DFT results

Li2BiAsO6 (C2)
functional: SevenNet-0 (machine-learned potential)
energy of formation: -1.40 eV per atom

monoclinic Ba₂CaC₃N₆ (#12)
functional: WC
remark: doubtful: it includes the strain energy of another functional's geometry
energy of formation: -1.00 eV per atom

Ti5Rh3 (Im-3m)
functional: TM
remark: doubtful: it includes the strain energy of another functional's geometry
energy of formation: -0.59 eV per atom

orthorhombic HfWZr₂C₄ (#47)
functional: PBEsol
energy of formation: -0.70 eV per atom

tetragonal Nb₂TiAu₂ (#139)
functional: r2SCAN
energy of formation: -0.15 eV per atom

cubic MgNbZnNi (#216)
functional: HSE06
remark: doubtful: it includes the strain energy of another functional's geometry
energy of formation: -0.01 eV per atom

cubic ordered Hf₀.₅Zr₀.₅Al₂ (#216)
functional: PET-MAD-S 1.6 (machine-learned potential)
energy of formation: -0.55 eV per atom

orthorhombic ordered LaTa₀.₅Nb₁.₅Rh₂ (#21)
functional: r2SCAN
energy of formation: -0.41 eV per atom

tetragonal ScB₂C₂ (#140)
functional: PET-MAD-S 1.6 (machine-learned potential)
energy of formation: -0.49 eV per atom

MgCd2Hg2Se5 (I-4m2)
functional: r2SCAN+rVV10+SOC
remark: doubtful: it includes the strain energy of another functional's geometry
energy of formation: -0.67 eV per atom

rhombohedral Nb₃Mo₄ (#160)
functional: MACE-MPA-0 (machine-learned potential)
energy of formation: -0.09 eV per atom

LiTaO3 (Cmmm)
functional: SevenNet-l3i5 (machine-learned potential)
energy of formation: -2.54 eV per atom
experimental value: LiTaO3 (hexagonal, R3c): formation enthalpy = -1419.2 kJ/mol (298 K)

hexagonal CsZnAs (#187)
functional: LDA
energy of formation: -0.46 eV per atom

tetragonal AuGaSnS₄ (#82)
functional: HSE06
remark: doubtful: it includes the strain energy of another functional's geometry
energy of formation: -0.44 eV per atom

rhombohedral Sc₂Bi₃Sb₃S₁₂ (#146)
functional: SOGGA
energy of formation: -0.67 eV per atom

orthorhombic Ca₂AgAu (#38)
functional: r2SCAN
energy of formation: -0.58 eV per atom

hexagonal ordered Mo₀.₅W₀.₅Rh₃ (#187)
functional: HSE06
energy of formation: -0.33 eV per atom

Ag2GaBSe3S (P1)
functional: r2SCAN
energy of formation: -0.38 eV per atom

tetragonal YRhSi (#129)
functional: optPBE-vdW
energy of formation: -0.97 eV per atom

tetragonal TaTi₃ (#139)
functional: PET-MAD-S 1.6 (machine-learned potential)
energy of formation: 0.09 eV per atom

orthorhombic Hf₂RuTiO₈ (#65)
functional: HSE06
energy of formation: -2.90 eV per atom

orthorhombic HfWTi₂C₄ (#47)
functional: PBEsol
energy of formation: -0.74 eV per atom

tetragonal Au₃AgCu₂ (#123)
functional: HSE06
energy of formation: -0.08 eV per atom

monoclinic ordered In₀.₂₅Al₀.₇₅As₀.₂₅P₀.₂₅Sb₀.₅ (#8)
functional: LDA
energy of formation: -0.26 eV per atom

trigonal Ta₃MoAl₂C₂ (#156)
functional: r2SCAN
energy of formation: -0.51 eV per atom

orthorhombic NbRu₄Al₃ (#47)
functional: LDA
energy of formation: -0.59 eV per atom

monoclinic Zn₂WO₄ (#15)
functional: HSE06
energy of formation: -1.61 eV per atom

orthorhombic Hf₄CN₃ (#38)
functional: r2SCAN
energy of formation: -1.21 eV per atom

Ba2HfZrAu4Ga4 (Imm2)
functional: SevenNet-l3i5 (machine-learned potential)
energy of formation: -0.60 eV per atom

trigonal Ti₂NbIr₉ (#164)
functional: PET-OMAD-S (machine-learned potential)
energy of formation: -0.69 eV per atom

tetragonal AuPdSn (#129)
functional: r2SCAN
energy of formation: -0.30 eV per atom

trigonal CrTiWN₃ (#156)
functional: PET-OMat-S (machine-learned potential)
energy of formation: -0.83 eV per atom